Computed values

compound & system & theory & remark & charge state with the lowest formation energy at every Fermi level in the In0.5Ga0.5As gap [e] \\
\hline
regular As-As bond with added H and OH near the interface of Al2O3 on As-terminated In0.5Ga0.5As(001) & depth 1.2 Å in the In0.5Ga0.5As, upper As-terminated (001) face against Al2O3, interface 1 & HISS & one site in one model; shallow levels aren't counted; a lower structure may be missing; includes a wider rearrangement of the stack & 0.00 \\